Calculated properties

DFT-r2SCAN predicts that La2 N5 W2 in P4/mmm has a main component Vzz of the EFG tensor at W of 35.4 ×10²¹ V/m² and a ηQ(W) of 0.00. DFT-r2SCAN gives Ge1 N1 Rh1 Sr1 in P4/nmm a main component Vzz of the EFG tensor at Ge of -10.5 ×10²¹ V/m², a ηQ(Ge) of 0.00, a magnitude of e²qQ/h at the Ge site of 49.7 MHz, a max. NQR freq. (Ge) of 8.28 MHz, a main component Vzz of the EFG tensor at N of 2.59 ×10²¹ V/m² and a ηQ(N) of 0.00. r2SCAN+U+rVV10 predicts that Br8 Cd1 Fe2 in C2/m has a main component Vzz of the EFG tensor at Cd of 2.19 ×10²¹ V/m², a ηQ(Cd) of 0.79, a main component Vzz of the EFG tensor at Fe of -4.07 ×10²¹ V/m² and a ηQ(Fe) of 0.53. r2SCAN+U+rVV10 predicts that Br6 Na1 Ni1 Rb2 in R-3m has a main component Vzz of the EFG tensor at Br of 25.1 ×10²¹ V/m², a ηQ(Br) of 0.01, a magnitude of e²qQ/h at the Br site of 187 MHz and a max. NQR freq. (Br) of 93.6 MHz. DFT-r2SCAN predicts that B3 Mg2 Rh5 in P4/mbm has a main component Vzz of the EFG tensor at Mg of 0.83 ×10²¹ V/m², a ηQ(Mg) of 0.98, a magnitude of e²qQ/h at the Mg site of 3.99 MHz and a max. NQR freq. (Mg) of 1.06 MHz. r2SCAN+U+rVV10 predicts that Cd1 Cl8 Mn3 in R-3m has a main component Vzz of the EFG tensor at Cd of 2.18 ×10²¹ V/m², a ηQ(Cd) of 0.00, a main component Vzz of the EFG tensor at Mn of 0.90 ×10²¹ V/m², a ηQ(Mn) of 0.42, a magnitude of e²qQ/h at the Mn site of 7.19 MHz and a max. NQR freq. (Mn) of 2.09 MHz. DFT-r2SCAN predicts that Sn8 Sr1 in I4/mmm has a main component Vzz of the EFG tensor at Sr of 0.32 ×10²¹ V/m², a ηQ(Sr) of 0.00, a magnitude of e²qQ/h at the Sr site of 2.38 MHz and a max. NQR freq. (Sr) of 0.397 MHz. DFT-r2SCAN predicts that La2 Pd1 Sr1 in Cmcm has a main component Vzz of the EFG tensor at Sr of -3.63 ×10²¹ V/m², a ηQ(Sr) of 0.88, a magnitude of e²qQ/h at the Sr site of 26.8 MHz, a max. NQR freq. (Sr) of 4.17 MHz, a main component Vzz of the EFG tensor at La of 6.30 ×10²¹ V/m² and a ηQ(La) of 0.68. r2SCAN+rVV10 predicts that C14H18BrF2NO3 in P21 has a main component Vzz of the EFG tensor at N of -8.83 ×10²¹ V/m², a ηQ(N) of 0.27, a magnitude of e²qQ/h at the N site of 4.36 MHz, a max. NQR freq. (N) of 3.57 MHz, a main component Vzz of the EFG tensor at Br of 77.1 ×10²¹ V/m² and a ηQ(Br) of 0.10. r2SCAN+rVV10 predicts that Rb2Al2P2S9 in Pmn21 has a main component Vzz of the EFG tensor at Al of -1.68 ×10²¹ V/m², a ηQ(Al) of 0.87, a magnitude of e²qQ/h at the Al site of 5.95 MHz and a max. NQR freq. (Al) of 1.61 MHz. DFT-r2SCAN gives Fe3 Pt4 Rh1 in Pmma a main component Vzz of the EFG tensor at Rh of -3.22 ×10²¹ V/m² and a ηQ(Rh) of 0.47. DFT-r2SCAN gives Al1 P2 Zr6 in P-62m a main component Vzz of the EFG tensor at Al of -1.40 ×10²¹ V/m², a ηQ(Al) of 0.00, a magnitude of e²qQ/h at the Al site of 4.98 MHz, a max. NQR freq. (Al) of 1.49 MHz, a main component Vzz of the EFG tensor at P of 1.51 ×10²¹ V/m² and a ηQ(P) of 0.00.